DFT results

Ba2SrB2N4 in Fd-3m, (100) surface by r2SCAN meta-GGA → ionization energy 1.65 eV